- slab model of the orthorhombic Pca21 HfO2 (001) surface (free-standing, 4 cation layers), Ps along c, 1 × (OH⁻ on the + face, H⁺ on the − face) adsorbed per cell of area 26 Å²: r2SCAN+rVV10 (remark: not checked against measurements) spacing between cation layers 1 and 2 (counted from the polarization's positive face) 2.414 Å, spacing between cation layers 2 and 3 (counted from the polarization's positive face) 2.520 Å, spacing between cation layers 3 and 4 (counted from the polarization's positive face) 2.475 Å
- loss of a C atom from CH3C* to the Cu(111) surface, leaving CH3* + C*: optB88-vdW//rev-vdW-DF2 (remark: not checked against measurements) reaction energy (each species adsorbed separately) 1.92 eV
- amorphous Si3N4 surface with 4.3 NH2 nm⁻² and 4.3 NH nm⁻², reaction N-H* + MoO2Cl2 → N-MoO2Cl* + HCl at a full inhibitor layer of pinacolborane (bound by HBpin + H* → BC6H12O2* + H2; 1.7 per nm²), 1.16 nm² surface unit cell, gas-phase pressure of 10 Pa: transition-state theory on optB88-vdW//r2SCAN+rVV10 (remark: not checked against measurements; an unconfirmed saddle; its edge-sharing tetrahedra may be unusually reactive; one patch of a glass that a learned potential made; the slab has a lower form; with estimated vibrations) Arrhenius activation energy of the reaction from the adsorbed state (400 °C) 1.12 eV, log10 of the rate constant of the reaction from the adsorbed state in s⁻¹ (400 °C) 4.8, log10 of the reaction probability per collision (400 °C) -7.1
- clean (110)-oriented RuAl surface, intact adsorbed CF3COOH, coverage 1.00 × 10¹⁴ cm⁻²: r2SCAN on r2SCAN+rVV10 geometries work function with the adsorbate 4.76 eV
- an isolated pair of neutral C and Te atoms, lowest electronic state found, head-on collision, by centre-of-mass energy: scalar-relativistic PBE0 (remark: not checked against measurements) distance of closest approach (at 1 eV) 1.467 Å, distance of closest approach (at 3 eV) 1.421 Å, distance of closest approach (at 10 eV) 1.310 Å, distance of closest approach (at 30 eV) 1.139 Å, distance of closest approach (at 100 eV) 0.883 Å, distance of closest approach (at 300 eV) 0.649 Å
- hexagonal CdSe, interstitial Mo atom (Mo_i), Δμi = 0 for all elements, relative to the elemental phases: r2SCAN+rVV10 with HSE06 band edges (remark: a lower state may be missing; an unsure finite-size correction; not checked against measurements) formation energy with Fermi level in mid gap 2.67 eV, most stable charge with Fermi level in mid gap 3 e
- unimolecular gas-phase decomposition of SiOCl(OH) to SiOCl + OH: r2SCAN-D4//ωB97X-D3(BJ) (remark: not checked against measurements) bond dissociation energy at 0 K 5.03 eV
- gas-phase reaction AlMe2I → AlMe2 + I: ωB97M-V//PBE0-D3(BJ) (remark: not checked against measurements) bond dissociation enthalpy at 298 K 360.7 kJ/mol, Gibbs energy of reaction at 298 K and 1 bar 325 kJ/mol, Gibbs energy of reaction at 500 K and 1 bar 299 kJ/mol, Gibbs energy of reaction at 700 K and 1 bar 274 kJ/mol
- WCl5 adsorbed on TiN(111), with a full layer of NH in the places of the next N, coverage 1.08 per nm², intact: r2SCAN+rVV10 (remark: an idealized termination) shortest hydrogen bond (N-H···Cl, from the surface's H to the acceptor) 2.45 Å, largest change in W-Cl bond length on adsorption 0.078 Å
- orthorhombic Al2Ti [Cmmm], jump of one matrix titanium atom into an adjacent vacant titanium site, initial and final sites 3.92 Å apart, fractional Δr = (1, 0, 0), lattice parameter a smaller than b: PBEsol (remark: not checked against measurements) energy barrier 5.11 eV
- Si(001)-(2×1) with spectator H adatoms and a single P atom in the closest equivalent top-layer site without a direct bond to the reaction site, reaction Cl* + H* → HCl(g) (recombinative desorption) at neighbouring atoms of two dimers in one row (Si-Cl and Si-H), P without H, 2.36 nm² supercell: RPBE//r2SCAN+rVV10 (remark: r2SCAN+rVV10 missed its lab check on barriers; a lower path may exist) activation barrier 2.70 eV, reverse barrier (from the adsorbed products) -0.13 eV, overall barrier (largest rise from any state to a later one, desorption included) 2.83 eV
- aluminum-containing Σ = 5 (001) twist boundary in face-centred cubic Ir, solute concentration per unit boundary area: 1.35 nm⁻²: PBEsol (remark: the same calculation in r2SCAN missed its lab check) segregation energy from its most stable site in bulk Ir (negative if bound) (most stable site) -0.25 eV